{"compound": "wurtzite AlN", "space_group": "P6_3mc, No. 186", "system": "aluminum-site silicon, spin-1/2 center with charge 0, near-Cs symmetry", "method": "PBEsol on HSE06 geometries", "remark": "this charge is never the stable one", "net spin on all the Al atoms [electrons]": 0.41, "net spin on all the N atoms [electrons]": 0.42, "net spin on all the Si atoms [electrons]": 0.17}
{"compound": "monoclinic HfO2", "space_group": "P2_1/c, No. 14", "system": "hafnium-site aluminum, defect charge 0, electron spin 1/2, point symmetry ~C1", "method": "DFT-HSE06", "remark": "a lower, rearranged state exists", "net spin on all the Al atoms [electrons]": -0.01, "net spin on all the Hf atoms [electrons]": -0.02, "net spin on all the O atoms [electrons]": 1.03}
{"compound": "α-Al2O3", "space_group": "R-3c", "system": "Ge on Al's site next to interstitial H, charge -1, spin 1/2, about C3 symmetry", "method": "DD-PBE0 on HSE06 geometries", "net spin on all the Al atoms [electrons]": 0.01, "net spin on all the Ge atoms [electrons]": 0.48, "net spin on all the H atoms [electrons]": 0.06, "net spin on all the O atoms [electrons]": 0.46}
{"compound": "diamond cubic Si", "space_group": "Fd-3m, No. 227", "system": "complex formed by a substitutional aluminum dopant and a substitutional boron dopant, -1 charge state, S = 1/2, near-C3v symmetry", "method": "DD-PBE0 on HSE06 geometries", "remark": "probably depends on the cell's size", "net spin on all the Al atoms [electrons]": 0.08, "net spin on all the B atoms [electrons]": 0.18, "net spin on all the Si atoms [electrons]": 0.74}